First-principles data

[r2SCAN] β-N₄Si₃, C–B complex (CN–BSi), charge +2, C1 symmetry, atom: the defect's B, with 3 N as neighbours: largest principal self-force constant with all other atoms frozen = 39.9 eV/Å², self-force constant along the middle principal axis with the rest of the lattice frozen = 33.6 eV/Å², lowest eigenvalue of the single-atom Hessian (all other atoms frozen) = 14.2 eV/Å²
[r2SCAN] CSi (P6₃mc), 4H structure, (101̄0)[0001] shear strain applied, other strain components free to relax: lowest phonon frequency at 28% shear strain (small-supercell wavevectors, translational modes excluded, negative if imaginary) = 3.43 THz
[r²SCAN on r²SCAN+rVV10 geometries] clean C54-TiSi₂(001), Co atom (bonded to H and 2 C, and to 2 Si and Ti of the surface) of intact adsorbed CoCp2, coverage = 0.64/nm2 (remark: the thin slab distorts; the surface is metastable, as it has a lower form; partly dissociated, with a bond stretched by over 18%): atoms-in-molecules (AIM) charge on Co in the ground state = -0.39 e, atoms-in-molecules (AIM) charge on Co with the core vacancy present and its charge counted = -0.27 e, screening electrons gained by the adsorbate with the core hole (Bader count, which overstates charge transfer) = 0.85
[r2SCAN] amorphous Ga₂O₃ (a-Ga₂O₃), Ga atom (bonded to 4 O; 2.39 Å from the defect) at interstitial H (charge +1; as a hydroxyl; nearest metals Ga at 2.4 Å, Ga at 2.5 Å, Ga at 2.7 Å, Ga at 3.1 Å and Ga at 3.3 Å) (remark: such values missed their lab check; a learned potential made the glass; includes a lasting rearrangement of the glass): ⁷¹Ga NMR quadrupolar coupling parameter C_Q = 31.8 MHz, EFG asymmetry parameter η = 0.62
[PBE0-D3(BJ) on r²SCAN+rVV10 geometries] SiBCN (amorphous, 8 at% H, model formula Si₂₈B₂₄N₅₄C₈H₁₀), one H2O molecule (remark: not checked against measurements; the glass is a bond-switching model; for the intact gas, which may also react with the glass): solution energy E_sol at the lowest-energy site (gas-phase reference, negative = bound, median over 5 simulation cells) = -0.95 eV
[DD-PBE0 on r²SCAN geometries] an extra Na atom in porous organosilicate glass (SiCOH) with two methyl groups to three Si, mean over cells' lowest sites (remark: not checked against measurements; the glass is a bond-switching model): ε(+1/0) − Ev = 8.13 eV
[HSE06//r²SCAN+rVV10] wurtzite ZnO(0001), hydroxylated at 5.6 bridging OH per nm², with F substituted for 0.9 OH per nm², 1.08 nm² slab cell (remark: the polar slab has an unscreened field): shift of the vacuum level from the unmodified surface, relative to the potential deep in the slab = 0.47 eV
[PBE0-D3(BJ)//ωB97X-D3(BJ)] gas-phase dissociative electron attachment e⁻ + MgMeCl → MgCl + CH3⁻ (remark: not checked against measurements): thermodynamic threshold energy at 0 K = 2.66 eV
[rev-vdW-DF2] SiH₃SiH₂SiH₂ adsorbed at the Ru/Si-terminated (110) face of CsCl-type RuSi (remark: this method missed its lab check; an adsorbate has partly split): E_form using SiH₄ gas and H₂ gas as references = -3.32 eV
[r2SCAN] an O vacancy near the interface of amorphous HfO2 on amorphous In3GaZn2O8, 5.0 Å into the amorphous In3GaZn2O8 from interface 1, at a site bonded to 3 Ga + 1 Zn (remark: one site in one model; shallow levels aren't counted; the defect moves or rebonds away from this site; a lower structure may be missing): stable charge state across the a-In₃GaZn₂O₈ band gap = 2 e
[scalar-relativistic LDA] pair of neutral Pt and Pb atoms in vacuum, lowest electronic state found, head-on collision, vs. center-of-mass energy (remark: not checked against measurements): r_min at 300 eV = 1.053 Å, r_min at 1000 eV = 0.800 Å, r_min at 3000 eV = 0.601 Å
[HSE06//r²SCAN+rVV10] InP(110) slab, initially bare, with Cl surface coverage of 5.4 atoms per square nanometre, removal of one surface atom as InCl(g), 1.47 nm² slab cell (remark: not checked against measurements; a rebuilt layer, which a real surface needn't reach; an upper bound): E_rem, lowest value among the sites found, any ligands sourced from the surface = 2.30 eV
[HSE06 on r²SCAN geometries] amorphous Ga-Zn oxide (Ga:Zn = 1:2), Zn atom (neighbours O at 1.90, 1.94 and 2.11 Å; nearest metal Ga at 2.61 Å; 5.11 Å from the defect) at an O vacancy holding one H (charge 0; as H on metal; the missing O was bonded to 1 Ga and 2 Zn; nearest metals Zn at 1.4 Å, Zn at 2.0 Å, Ga at 2.6 Å, Ga at 3.2 Å and Zn at 3.5 Å) (remark: a learned potential made the glass; this form is never the stable one in HSE06): local s spin magnetization inside the PAW sphere = 0.054 electrons, p-electron spin moment of the atom within its PAW sphere = 0.060 electrons, atomic d spin population ρd within the PAW radius = 0.016 electrons
[r2SCAN] amorphous indium gallium zinc oxide (In:Ga:Zn = 5:1:3 in atomic ratio) with interstitial hydrogen, mean over samples (remark: a learned potential made the glass; not checked against measurements; the RPA puts such levels lower in energy; some of its traps are shallow in r2SCAN, and may ionise in a larger cell): defect level +1/-1 below EC (positive = below the CBM), with each charge state at its minimum-energy site = -1.08 eV
[rev-vdW-DF2//r²SCAN+rVV10] bare Si0.5Ge0.5(100), with buckled dimers (p(2×2)), reaction SiH2Cl2 → SiH2Cl* + Cl*, 1.22 nm² cell (remark: r2SCAN+rVV10 missed its lab check on barriers; a lower path may exist; a lower, reacted state exists; one random arrangement of the alloy): activation barrier relative to the adsorbed state = 0.20 eV
[rev-vdW-DF2 on r²SCAN+rVV10 geometries] single Y atom on freestanding graphene containing a V6 pore (one missing hexagon) (remark: the same calculation in r2SCAN+rVV10 missed its lab check): E_bind at the most favourable binding site, free-atom reference, positive when bound = 10.98 eV, energy at the most stable site relative to an adatom on the pristine sheet = -9.28 eV
[HSE06] InGaZnO4 (P2/m), W on In's site next to a vacancy of Ga, Ga and Zn ordered in rows, charge +1, spin 1/2, on the In site with 6 O at a mean 2.19 Å, about C1 symmetry, nucleus: O with 2 Ga at 1.90 to 1.91 Å and 1 Zn at 2.00 Å, 2.61 Å from the atom with the most spin (remark: not fully relaxed): oxygen-17 hyperfine interaction tensor eigenvalue closest to zero = 0.13 MHz, principal component of A(¹⁷O) with the second-largest magnitude = 0.41 MHz, ¹⁷O principal hyperfine coupling constant (largest in magnitude) = -17.8 MHz, A_iso^core(¹⁷O) = 4.60 MHz
[RPBE + Boltzmann transport] V3PN (Cmcm) (remark: the same calculation in r2SCAN missed its lab check; the phonons aren't converged; the mean free path is too short for Boltzmann transport to be reliable): phonon-limited electrical resistivity along a at 373 K = 117 micro-ohm cm, b-axis phonon-limited resistivity at 373 K = 177 micro-ohm cm, electron-phonon resistivity at 373 K along [001] = 83.5 micro-ohm cm, ρph,avg at 373 K (average over directions) = 115 micro-ohm cm
[PBEsol] khatyrkite (Al₂Cu), In at the Cu position (InCu) (remark: not checked against measurements): formation energy change ΔE_form for a -1.5% hydrostatic change in cell volume = 180 meV, formation energy change ΔE_form for a +1.5% hydrostatic change in cell volume = -174 meV, ΔEf at -2% biaxial strain in the (001) plane = 288 meV, ΔEf at +2% biaxial strain in the (001) plane = -221 meV, formation energy change ΔE_form (uniaxial stress ∥ [100], -1% strain) = 42 meV, formation energy change ΔE_form (uniaxial stress ∥ [100], +1% strain) = -35 meV
[r2SCAN] wurtzite AlN with Ga on 8.33% of the cation sites and La on 8.33% of the cation sites, stress-free, one quasi-random Al40Ga4La4N48 cell: longitudinal acoustic velocity along c (open circuit) = 9.42 km s⁻¹
[PBE0-D3(BJ)//ωB97X-D3(BJ)] gaseous Si(NHMe)⁻, triplet, anion of: (methylamido)silicon (remark: a ground state's spin is unsure; the ion is at best metastable): ΔE_elec(singlet − triplet) = 0.05 eV
[r²SCAN+rVV10//rev-vdW-DF2] reaction Mo((CH3)3CN)2(N(CH3)2)2* → Mo((CH3)3CN)(N(CH3)2)2* + (CH3)3CN* on Mo(110) precovered with 9.1 O per nm², slab cell with a surface area of 1.75 nm² (remark: the same calculation in rev-vdW-DF2 missed its lab check on clean surfaces' barriers; the layer rearranges into a higher form than its reference, and a lower one may exist): transition-state energy relative to the adsorbed reactant = 0.36 eV
[HSE06//r²SCAN+rVV10] initially bare α-quartz SiO2(0001), closed by siloxane bridges, after replacing 4.9 O per nm² by 2 F each, removal of one surface atom as SiF4(g), 1.44 nm² cell (remark: not checked against measurements; a rebuilt layer, which a real surface needn't reach; an upper bound): E_rem, lowest value among the sites found, any ligands sourced from the surface = 5.58 eV
[HSE06 on r²SCAN geometries] amorphous In-Zn oxide (In:Zn = 2:1), In atom (bonded to 6 O; 3.42 Å from the defect) at an O vacancy holding one H (charge -1; as H on metal; the missing O was bonded to 3 In and 1 Zn; nearest metals In at 1.8 Å, In at 2.0 Å, Zn at 2.1 Å, In at 3.2 Å and In at 3.4 Å) (remark: such values missed their lab check, which had only other elements; a learned potential made the glass; it may ionize in a larger cell; metals trap two of the electrons, and in HSE06 such forms are almost never as stable as charge +1; includes a lasting rearrangement of the glass): ¹¹⁵In quadrupolar coupling constant C_Q = 154 MHz